First-principles data

Q: What does r2SCAN+rVV10 give for (N2Se2S)(CF3SO3) (P21/c, monoclinic)?
A: The shear modulus of elasticity is 10 GPa and the modulus of elasticity is 25 GPa.

Task: estimate the r2SCAN meta-GGA result for Sc6Hf15C19 (P-3, trigonal).
Answer: shear modulus of elasticity 151 GPa and modulus of elasticity 358 GPa

Q: What does r2SCAN+rVV10 give for Tl2ThTe3 (Pnma, orthorhombic)?
A: The shear modulus of elasticity is 13 GPa and the modulus of elasticity is 34 GPa.

Task: estimate the r2SCAN meta-GGA result for HfZr2O6 (Pca21, orthorhombic).
Answer: shear modulus of elasticity 111 GPa and modulus of elasticity 282 GPa

Q: What does r2SCAN meta-GGA give for Ta3Ga2N2 (P-6m2, hexagonal)?
A: The shear modulus of elasticity is 130 GPa and the modulus of elasticity is 325 GPa.

Q: What does r2SCAN meta-GGA give for NaSc2Mg2B6 (P-6m2, hexagonal)?
A: The shear modulus of elasticity is 55 GPa and the modulus of elasticity is 138 GPa.

Task: estimate the r2SCAN meta-GGA result for Tl2Bi3Te5 (R-3m, rhombohedral).
Answer: shear modulus of elasticity 6 GPa and modulus of elasticity 18 GPa

Q: What does r2SCAN+U give for Ni8CrGe7Te8O48 (C2)?
A: The shear modulus of elasticity is 82 GPa and the modulus of elasticity is 210 GPa.

Task: estimate the r2SCAN meta-GGA result for Y4GaO6(AsO4) (Cc).
Answer: shear modulus of elasticity 48 GPa and modulus of elasticity 120 GPa

Task: estimate the r2SCAN meta-GGA result for Zr7C3S6 (P-31m).
Answer: shear modulus of elasticity 87 GPa and modulus of elasticity 210 GPa

Q: What does r2SCAN+rVV10 give for Bi2OSe2 (P4/nmm, tetragonal)?
A: The shear modulus of elasticity is 25 GPa and the modulus of elasticity is 66 GPa.

Task: estimate the r2SCAN meta-GGA result for V4CrRu6Te (I4/mmm, tetragonal).
Answer: shear modulus of elasticity 44 GPa and modulus of elasticity 109 GPa